Computed values

[DFT (LDA)] ScZr2C3 (No. 139), neutral interstitial B (B_i), 30-atom supercell: electronic DOS in a window of about ±0.4 eV centered on the Fermi energy = 0.235 states/eV per atom
[hybrid DFT (HSE06)] ordered W0.5Mo0.5Se2 (No. 164), Bi dopant on a Se site (Bi_Se) (site 2 of 4), doped with 12.5% bismuth: computed HOMO-LUMO gap = 0.000 eV
[DFT (LDA)] ordered Ge1.5Si1.5N4 (No. 146), Ga dopant on a Ge site (Ga_Ge), substituted fraction x = 1/6 (remark: doubtful): total spin magnetic moment of the cell = 0.114 Bohr magnetons, highest spin moment of any atom = 0.040 Bohr magnetons
[PW91] zinc(II) oxide (No. 139), neutral O vacancy defect (Vac_O), (001) biaxial strain ε = -0.8%, 32-atom cell, Zn-rich limit (remark: doubtful: it includes the strain energy of another functional's geometry): energy of formation = 1.35 eV
[DFT (r2SCAN)] BiSbSeTe2 (No. 12) (remark: doubtful: the gap is so narrow that the bands may be crossed or inverted): computed min. direct gap = 0.119 eV
[rev-vdW-DF2] Sn2AsBr (Pmn21), sheet, 1 layer: formation energy per atom = -0.37 eV per atom
[PBEsol+D3(BJ)] CsLaNF (No. 160): computed widest DOS gap near the Fermi level EF = 1.466 eV, computed HOMO-LUMO gap = 1.466 eV
[DFT (PBE)] Hg3SeTe2 (No. 156), (11-20) surface, 6.8 Å thin film: electron affinity (EA) = 4.14 eV
[PBE+D3(BJ)] Hf2ZrS6 (No. 148): lattice parameter along the a axis = 6.260 Å, c lattice constant = 17.23 Å, ρ_calc = 5.458 g/cm^3, avg. NN distance rNN = 2.543 Å, mean interlayer spacing ⟨d⟩ = 5.742 Å
[DFT (PBE)] Sc2O3 (P-3m1), (0001) surface, 5.6 Å film: valence band maximum below the vacuum level = 7.05 eV
[MS2] 1T-SnSe2 (P-3m1), sheet, 2 layers: valence band maximum below the vacuum level = 6.20 eV
[DFT (PBEsol)] GeSb2SeTe3, neutral Ge vacancy defect (Vac_Ge) in a sheet, 28-atom supercell (remark: doubtful): total spin magnetic moment of the cell = 0.226 Bohr magnetons, highest spin moment of any atom = 0.040 Bohr magnetons
[DFT (PBEsol)] ordered MoS0.5Te1.5 (No. 156), Fe dopant on a Mo site (Fe_Mo) (next to 3 S and 3 Te), doped with 12.5% iron (remark: doubtful: the moment doesn't fit the electron count, so bands are partly filled on this k-mesh): total spin magnetic moment of the cell = 2.125 Bohr magnetons, highest spin moment of any atom = 2.037 Bohr magnetons
[r2SCAN+D3(BJ)] NbMoS2Se2 (No. 156), neutral Se vacancy defect (Vac_Se) (next to 3 Mo), 24-atom supercell: mean radial displacement of the defect's first coordination shell (positive outward) = -0.024 Å, largest displacement magnitude among host-lattice atoms = 0.065 Å
[MACE-MPA-0+D3(BJ) (machine-learned potential)] ordered Ga0.8Al0.2P (No. 119): elastic stiffness coefficient c44 = 53.22 GPa
[DFT (r2SCAN)] disilver fluoride (No. 164), (11-20) surface, 5.8 Å thin film: electronic DOS in a window of about ±0.2 eV centered on the Fermi energy = 0.143 states/eV per atom